First-principles data

orthorhombic copper(II) molybdate (CuMoO4) [Cmcm], (110) slab, t_film = 4.8 Å; r2SCAN meta-GGA; ionization energy 7.81 eV
(101)-oriented tetragonal KGaPo2 surface [I4/mcm], t_film = 8.2 Å; GGA-PBEsol; ionization energy 4.39 eV
(11-20)-oriented trigonal ordered AlP0.25As0.75 surface [P3m1], t_film = 7.9 Å; HSE06 hybrid DFT; ionization energy 6.09 eV
(100)-oriented orthorhombic ordered InP0.4As0.2Sb0.4 surface [Imm2], t_film = 6.5 Å; GGA-PBEsol; ionization energy 4.92 eV
(100)-oriented orthorhombic Pb3S2Se surface [Immm], t_film = 8.4 Å; HSEsol+SOC; ionization energy 5.05 eV
SrThBr6 [Pmma], sheet, 1 layer; rev-vdW-DF2; ionization energy 6.78 eV
(010)-oriented monoclinic Cu2ZnSiS3Se surface [Cm], t_film = 7.4 Å; GGA-PBEsol; ionization energy 5.63 eV
GaB4As5 [Imm2], (100) surface, 6.9 Å film; GGA-PBEsol; ionization energy 5.37 eV